Calculated properties

Se-site-doped 2H-MoSe2 (P63/mmc) with an atomic ratio F/(Se + F) of 1% (3.2×10²⁰ cm⁻³), bulk layered crystal, periodic array of neutral dopants, at the undoped r2SCAN+rVV10 lattice, site symmetry m, no spin-orbit coupling
functional: r²SCAN on r²SCAN+rVV10 geometries
remark: not checked against measurements; another form is close in energy, and other methods may prefer it
ratio of doped to pristine conduction band velocity where E_F would lie with one electron per dopant, corrected for the array's zone folding: 0.96
spectral weight retained by the unfolded CB at the energy that one electron per dopant would fill it to: 95 %
F-derived fraction of the conduction band (CB) at the nominal Fermi level for one electron per impurity: 0.4 %
site-projected conduction-band weight (replaced atom, before doping, at the level reached with one electron per dopant): 0.2 %

a rearranged form of bare monoclinic ZrO2(001), after adsorbing 11.2 HCl per nm², 1.07 nm² cell
functional: r²SCAN+rVV10
remark: a rebuilt layer, which a real surface needn't reach
mean Bader charge of lifted surface O bonded to 2 H from the added atoms, before modification: -1.23 e
mean Bader charge of lifted surface O bonded to 2 H from the added atoms, after modification: -1.22 e
average length of the intact O–Zr back bonds before surface modification (lifted surface O bonded to 2 added H): 1.935 Å
⟨d(O–Zr)⟩ after modification (unbroken back bonds, lifted surface O bound to 2 added H): 2.290 Å

GaAs (gallium(III) arsenide) in F-43m, Sn_Ga at the Ga core of the Frank partial bounding an intrinsic stacking fault, Burgers vector 1/3⟨111⟩, line along ⟨110⟩, fault plane (111), lowest core structure found, one defect per 16.0 Å of line
functional: HSE06 on r²SCAN geometries
remark: the same calculation in r2SCAN missed its lab check in Si; includes the potential of a charged line, which depends on the cell
defect–dislocation binding energy at E_F = E_V + 0.1 eV, positive for attraction: 0.43 eV
defect–dislocation binding energy at E_F = E_V + 1.22 eV, positive for attraction: 1.04 eV

a-In-Zn-O (cation ratio In:Zn = 2:1), O atom (bonded to 4 In; 3.67 Å from the defect) at interstitial H (charge -1; as a hydroxyl; nearest metals In at 2.4 Å, In at 2.7 Å, In at 2.7 Å, In at 3.3 Å and In at 3.4 Å)
functional: LAK on r²SCAN geometries
remark: such values missed their lab check; a learned potential made the glass; it may ionize in a larger cell; metals trap two of the electrons, and in HSE06 such forms are almost never as stable as charge +1
C_Q(¹⁷O): -1.80 MHz

Au (gold) in Fm-3m, interstitial C at the 60° dislocation with Burgers vector b = 1/2⟨110⟩, Burgers vector 1/2⟨110⟩, line along ⟨110⟩, glide plane (111), one defect per 8.7 Å of line
functional: PBEsol
bulk value of the shortest C bond length: 2.01 Å
Löwdin partial charge of C in bulk material: -1.01 e

SiH2I2(ads) → SiH2I(ads) + I(ads) over Cl-precovered (7.2 per nm²) Ru/Si-terminated RuSi(110) of the CsCl type, 0.97 nm² cell
functional: harmonic transition-state theory on optB88-vdW//rev-vdW-DF2
remark: the same calculation in rev-vdW-DF2 missed its lab check on clean surfaces' barriers; the layer rearranges into a higher form than its reference, and a lower one may exist; an adsorbed state may be short-lived; the surface itself rearranges; only an estimate, as no saddle converged
decadic logarithm of the forward rate coefficient in s⁻¹ at 200 °C: 8.5
decadic logarithm of the forward rate coefficient in s⁻¹ at 300 °C: 9.1
decadic logarithm of the forward rate coefficient in s⁻¹ at 400 °C: 9.6

Sr atom dissolved interstitially in amorphous SiBCN with 8% H content, charge 0, mean over cells
functional: DD-PBE0 on r²SCAN geometries
remark: not checked against measurements; the glass is a bond-switching model; the guest binds to a flaw of the glass in some cells
energy barrier to migrate 10 Å from the most stable site: 2.61 eV

near-interface V_O–F defect in the o-HfO2(100)/a-SiO2 stack, 0.7 Å into the orthorhombic HfO2 from interface 1
functional: HSE06
remark: one site in one model; this method missed its lab check
defect charge transition energy (+1/-1) above the valence band edge of orthorhombic HfO2: 5.75 eV

AlN (aluminium nitride), Ca_Al–Zn_Al center, charge +1, spin 3/2, about Cs symmetry, nucleus: Al with 4 N at 1.86 to 1.90 Å, 1.9 Å from the atom with the most spin, mean of 2 alike, the higher in isotropic coupling's size of 2 such
functional: HSE06
remark: a state with opposed spins is lower; the ground state is unsure
²⁷Al quadrupolar coupling constant: 6.18 MHz
nuclear quadrupole coupling asymmetry η: 0.68
net unpaired spin inside the atomic Voronoi polyhedron: -0.005 electrons
net s-electron spin within the atom's projector augmented-wave sphere: -0.003 electrons
p-projected spin magnetization within the atom's PAW sphere: -0.006 electrons
d-projected spin magnetization within the atom's PAW sphere: 0.003 electrons

Ru in P63/mmc, Ti-S pair (Ti on Ru's site and S on Ru's site), 96-site supercell, 3.26 Å apart, on lattice sites 3.79 Å apart, sharing 4 host neighbours
functional: r2SCAN
nearest S–Ru separation: 2.36 Å
distance of the sulfur atom from its nominal lattice position: 0.55 Å

gas-phase dissociative ionization e⁻ + AlMe2(NC4H8) → AlMe(NC4H8) + CH3⁺ + 2 e⁻, ligand: pyrrolidino
functional: B2GP-PLYP-D3(BJ)//ωB97X-D3(BJ)
remark: not checked against measurements
thermochemical threshold at 0 K: 13.27 eV

InGaZnO4 (amorphous, surface OH: 6.9 nm⁻²), band of the Si-C stretch of CH3 bonded to Si (mixed with the rock of CH3 bonded to Si; 2 modes per cell) at the reacting site after the step O-H* + O-SiMe2(NMe2)* → (O)2SiMe2* + HNMe2 (earlier: SiMe2(NMe2)2 binds at O-H and loses NMe2 as HNMe2), 1.2 nm² cell
functional: r²SCAN+rVV10
remark: such values missed their lab check in r2SCAN+rVV10; one small patch, and a learned potential made the glass; the product may have lower forms
intensity-weighted ⟨ν̃_harm⟩: 667 cm^-1
ω_harm (D in place of H): 565 cm^-1

low quartz (silicon dioxide), Mg_Si–Li_i center, in its lowest form at each charge
functional: DD-r²SCAN
remark: the spin is unsure; not checked against measurements
donor level (0/+1) above E_v: 2.93 eV
pressure coefficient of the (+1/0) transition level relative to the valence band maximum: 26 meV/GPa
linear pressure coefficient of E_CBM − ε(+1/0): 103 meV/GPa

hexagonal La2O3 in P-3m1, Hf on La's site next to N on O's site, charge 0, at a 4-fold site of O, C3v symmetry, local vibrational mode: the 2nd highest of 3, mainly a stretch of Hf-N
functional: PBEsol at r²SCAN's lattice
remark: its lab check passed, but had no case like this
harmonic wavenumber ν̃: 578 cm^-1

Li segregant at the N-terminated Cu(111)/TiN(111) coincidence interface, substituting for Cu 0.8 Å from the interface plane, one solute atom per 0.66 nm², matched at 4:3 surface cells, rotated by 30°, TiN strained by -2.4% and -2.4%
functional: r2SCAN
remark: not checked against measurements; an idealized interface, with no sites tried inside the TiN
energy change on moving the solute from a substitutional site in bulk Cu to the segregation site: -1.12 eV

CH3 adsorbed on Ir(111) with a precoverage of 2.9 CH2CHCH2 nm⁻², 1.03 nm² cell
functional: RPBE//rev-vdW-DF2
remark: the same calculation in rev-vdW-DF2 missed its lab check on clean surfaces
adsorption energy E_ads (negative = bound): -1.20 eV
shift in adsorption energy vs. the clean surface (positive if weaker): 0.48 eV

amorphous Ga-Zn oxide (Ga:Zn = 1:2), O atom (bonded to 1 Ga and 3 Zn at 1.86 to 2.06 Å), defect-free, quenched sample 3
functional: r²SCAN with semicore states
remark: such values missed their lab check; a learned potential made the glass
C_Q(¹⁷O): -2.73 MHz

O elimination from adsorbed RhO(cod), giving Rh(cod)* and O*, on Rh(100), cod: 1,5-cyclooctadiene
functional: harmonic transition-state theory on RPBE//rev-vdW-DF2
remark: the saddle has no imaginary mode on a rigid slab
decadic logarithm of the forward rate coefficient in s⁻¹ at 200 °C: 11.7
decadic logarithm of the forward rate coefficient in s⁻¹ at 300 °C: 12.0
decadic logarithm of the forward rate coefficient in s⁻¹ at 400 °C: 12.1
log10 of the backward rate constant in site⁻¹ s⁻¹ at 300 °C and unit coverages: 9.6

4H-carborundum, K_Si center, 4H polytype, quasi-cubic (k) Si site, charge +1, 2 unpaired electrons
functional: r2SCAN
K off-site displacement Δr: 0.01 Å

reactant complex (RC) for MoF5 + HN(CH3)2 → Mo(N(CH3)2)F4 + HF (protolysis, gas phase), doublet
functional: PBE0-D3(BJ)//ωB97X-D3(BJ)
remark: not checked against measurements
298 K enthalpy referenced to the isolated reactants: -148.8 kJ mol⁻¹

Al (aluminium) in Fm-3m, ruthenium atoms randomly occupying aluminum lattice sites, 2.9 per 100 lattice sites
functional: PBEsol
typical nearest-neighbor distance d(Ru–Ru): 4.38 Å
typical interatomic distance from ruthenium to the closest aluminum atom: 2.70 Å
typical nearest-neighbor distance d(Al–Al): 2.79 Å

gas-phase dissociative attachment (e + Mo(CO)3(NH3) → NH3 + Mo(CO)3⁻)
functional: CCSD(T)//ωB97X-D3(BJ)
remark: not checked against measurements
thermochemical threshold at 0 K: -0.03 eV

CH3 adsorbed on Si-terminated NbSi2(10-12) precovered with 11.7 Si per nm², 1.53 nm² cell
functional: RPBE//rev-vdW-DF2
remark: the same calculation in rev-vdW-DF2 missed its lab check on clean surfaces; the layer has a lower arrangement that the search missed
adsorption energy E_ads (negative = bound): -2.33 eV
shift in adsorption energy vs. the clean surface (positive if weaker): -0.30 eV

InP (indium(III) phosphide), C_P–P_In center, charge +1, atom: C with 1 P at 1.78 Å and 3 In at 2.36 Å, part of the defect
functional: r²SCAN ΔSCF
remark: such values missed their lab check; one k-point can split like atoms by about 0.3 eV
ΔE_B(C 1s) relative to C_P (q = -1): 1.34 eV
initial-state C 1s binding-energy shift with respect to the C_P defect with charge -1: 1.22 eV
C 1s XPS shift due to final-state effects (referenced to carbon substituting for phosphorus in the -1 charge state): 0.12 eV